ordered Hg$_{0.75}$Zn$_{0.25}$Se$_{0.5}$Te$_{0.5}$ (space group Amm2) | Stillinger-Weber (force field) (remark: without LO-TO splitting) | maximum zone-center phonon frequency (no LO-TO splitting) 292 cm^-1
Mo1 Pd4 (space group R$\bar{3}$m), +1.5% biaxial strain in the (0001) plane | DFT (PBEsol) | near-Fermi-level density of states (DOS, window half-width ≈ 0.2 eV) 1.298 states/eV per atom | E(ε) − E(0) 8.763 meV atom⁻¹ | half-trace of the in-plane stress tensor (compression negative) 6.046 GPa
Ba3GaO (space group Pm-3m) | DFT (LDA) | formation energy from the elements -1.3 eV per atom
Nb1 Ru2 Ti1 (space group P4/mmm), +1.2% shear strain between [100] and [001] | HSE12 | near-Fermi-level density of states (DOS, window half-width ≈ 0.2 eV) 0.389 states/eV per atom | Fermi-surface average of v$_F$ 6.073 10⁵ m/s | E(ε) − E(0) 0.723 meV atom⁻¹ | shearing stress (τ) 1.302 GPa
ordered CdSn$_{0.5}$Ge$_{0.5}$As$_2$ (space group I$\bar{4}$2m) | r2SCAN+SOC | near-Fermi-level density of states (DOS, window half-width ≈ 0.2 eV) 0.063 states/eV per atom
Cd6TeSe5 (space group Cm) | hybrid DFT (HSE06) | formation energy from the elements -0.7 eV per atom
Al1 Mg6 Si1 (space group P4/mmm) | mBEEF | V/N 20 A^3/atom
Al1 Au1 Pt2 (space group P4/mmm) | optB88-vdW | C$_{33}$ 267.2 GPa | C$_{44}$ 93.08 GPa | Voigt-Reuss-Hill Poisson ratio ν$_{VRH}$ 0.333 | longitudinal sound velocity v$_l$ (polycrystalline) 4.260 km s⁻¹ | polycrystalline transverse sound velocity 2.130 km s⁻¹ | θ$_D$ from elastic constants 283.3 K
Ga2 S4 Sb1 (space group I4/m) | DFT (PBEsol) (remark: without LO-TO splitting) | maximum zone-center phonon frequency (no LO-TO splitting) 384 cm^-1
Nb1 Ru6 Si4 W1 (space group I4/mmm) | PET-OMat-S (machine-learned potential) | wavenumber of the lowest-lying optical phonon at the Brillouin zone centre (negative if imaginary) 56.51 cm^-1
alpha-Mg$_2$C$_3$, -1.2% biaxial strain in the (001) plane | DFT (PBEsol) | E(ε) − E(0) 2.246 meV atom⁻¹ | half-trace of the in-plane stress tensor (compression negative) -2.339 GPa
ScTi2Zn6 (space group P6/mmm) | LAK | near-Fermi-level density of states (DOS, window half-width ≈ 0.2 eV) 0.672 states/eV per atom
Ti2 W3 (space group R$\bar{3}$m) | DFT (LDA) (remark: without LO-TO splitting) | maximum zone-center phonon frequency (no LO-TO splitting) 283 cm^-1
Al2 Cd1 O4 (space group P$\bar{4}$2m) | HSE06+BSE | refractive index n at 589 nm with electron-hole interaction 1.861
cubic BAs (space group F$\bar{4}$3m), +3% uniaxial strain along [001] | r2SCAN+D3(BJ)-ATM | E(ε) − E(0) 10.13 meV atom⁻¹ | σ (uniaxial, tension positive) 8.034 GPa
ordered Hf$_{0.25}$Zr$_{0.25}$Ti$_{0.5}$S$_2$ (space group P3m1) | r2SCAN+rVV10 | formation energy from the elements -1.7 eV per atom
In3Ga2P3As2 (space group Imm2), -1% biaxial strain in the (001) plane | MACE-MPA-0+D3(BJ) (machine-learned potential) | E(ε) − E(0) 1.283 meV atom⁻¹ | half-trace of the in-plane stress tensor (compression negative) -0.850 GPa
ordered AlTe$_{0.75}$Se$_{0.25}$At (space group P1), at 2 GPa | r2SCAN+D3(BJ) | V/N 33 A^3/atom
Heusler TiFe2Sn (space group Fm-3m), +3.6% shear strain between [001] and [110] | vdW-DF3-opt2 | near-Fermi-level density of states (DOS, window half-width ≈ 0.2 eV) 0.275 states/eV per atom | Fermi-surface average of v$_F$ 1.543 10⁵ m/s | E(ε) − E(0) 6.090 meV atom⁻¹ | shearing stress (τ) 4.020 GPa
ordered Ba$_{0.5}$Sr$_{0.5}$Te (space group R$\bar{3}$m), +1.5% uniaxial strain along [11-20] | DFT (r2SCAN) | total (electronic + ionic) dielectric constant 11
In2Al3N5 (space group R3m), at 15 GPa | DFT (PBEsol) (remark: without LO-TO splitting) | maximum zone-center phonon frequency (no LO-TO splitting) 898 cm^-1
Li4PbSb2 (space group R-3m) | DFT (r2SCAN) | electron effective mass m* 0.22 m0
Rb2MgSiTe4 (space group I-42m) | hybrid DFT (HSE06) | V/N 36 A^3/atom
Hf2In2N (space group R-3m) | PET-OMAD-S (machine-learned potential) | V/N 18 A^3/atom